Computed values

Calculations on CoSi [No. 59] with DFT (PBEsol) yield a density of states within about 0.2 eV of the Fermi level of 0.696 states/eV per atom, a mean Fermi velocity of 2.619 10⁵ m/s, a spin polarisation near the Fermi level of 10.18 %, a largest spin moment on one atom of 0.368 μB and an energy relative to the P213 structure of 207.4 meV/atom.

Calculations on AuPb4 [No. 68] with LAK yield a density of states within about 0.2 eV of the Fermi level of 0.475 states/eV per atom.

Calculations on delta-TiH2 [Fm-3m] (-2.25% biaxial strain in the (110) plane, other dimensions held) with DFT (PBEsol) yield a density of states within about 0.2 eV of the Fermi level of 0.528 states/eV per atom, a mean Fermi velocity of 1.999 10⁵ m/s, an energy relative to the unstrained cell of 6.728 meV/atom and a mean in-plane stress, positive in tension of -7.709 GPa.

With DFT (PBE), we obtain for a two-dimensional structure of CNb2O2 (strained -1% along both in-plane axes) a density of states within about 0.2 eV of the Fermi level of 0.207 states/eV per atom, an energy relative to the unstrained cell of 4.122 meV/atom and a mean in-plane stress, positive in tension of -3.903 N/m.

With DFT (PBE), we obtain for Al2NiRu [No. 123] a density of states within about 0.2 eV of the Fermi level of 0.345 states/eV per atom and a mean Fermi velocity of 5.331 10⁵ m/s.

Calculations on rutile WO2 [P42/mnm] with vdW-DF-C09 yield a density of states within about 0.2 eV of the Fermi level of 0.315 states/eV per atom.

Calculations on CHf3N3V [No. 38] with DFT (LDA) yield a density of states within about 0.2 eV of the Fermi level of 0.431 states/eV per atom, a spin polarisation near the Fermi level of 3.15 % and a largest spin moment on one atom of 0.185 μB.

With TPSS, we obtain for BiO3Ru [No. 161] a density of states within about 0.2 eV of the Fermi level of 0.635 states/eV per atom.